Simulation summary

When ordered Ba<sub>0.5</sub>Ca<sub>0.5</sub>CuP (space group P-3m1, No. 164) is calculated with DFT (PBEsol), the bulk modulus is 74 GPa.
When AuS<sub>2</sub>Cl (space group C222<sub>1</sub>, No. 20) (cell parameters taken from AuS<sub>2</sub>Br) is calculated with HSE06+D3, the calculated band gap is 1.84 eV.
We ran rVV10 on stibnite Sb<sub>2</sub>S<sub>3</sub> (+3% equibiaxial strain in (001)) and found that its energy relative to the unstrained cell is 8.304 meV/atom and its mean in-plane stress, positive in tension is 1.664 GPa.
We ran DFT (r2SCAN) on AgCu<sub>3</sub>Ba<sub>2</sub>O<sub>4</sub> (space group C2/m, No. 12) (-1% axial strain in the [010] direction) and found that its lattice constant a is 11.59 Å, its lattice constant b is 5.618 Å, its lattice constant c is 5.885 Å, its density is 6.248 g/cm³, its mean distance to the nearest neighbour is 2.000 Å and its shortest distance from Ag to its first shell of neighbours is 2.098 Å.
We ran DFT (r2SCAN) on SnMn<sub>2</sub>S<sub>4</sub> (space group Cmmm, No. 65) (sheared by +1.5% between the [010] and [100] axes) and found that its largest spin moment on one atom is 4.429 μB, its energy relative to the unstrained cell is 0.550 meV/atom and its shear stress is 0.586 GPa.
We ran r2SCAN+rVV10 on RhCo<sub>3</sub>Si<sub>8</sub> (space group Pm-3m, No. 221) and found that its density of states within about 0.4 eV of the Fermi level is 0.302 states/eV per atom.
We ran r2SCAN+D3(BJ)-ATM on Hg5Se4Te (space group R3m) (+1.2% uniaxial strain along [0001]) and found that its energy relative to the unstrained cell is 0.743 meV/atom and its uniaxial stress, positive in tension is 0.663 GPa.
When Ti<sub>2</sub>Hf<sub>2</sub>CN<sub>3</sub> (space group Pmm2, No. 25) is calculated with DFT (PBEsol), the volume is 10.6 Å³/atom.